Calculated properties

According to rev-vdW-DF2, an ordered monolayer of the carboxylic acid C13H23F3O2 (R-COOH → RCOO* + ½ H2, R = 12,12,12-trifluorododecyl) on bare (111)-oriented copper surface (surface density 4.55 molecules per nm², 1 in each cell) (remark: this kind of calculation missed its lab check; such tilts were far too large) has a chain tilt with respect to the substrate normal of 38 deg.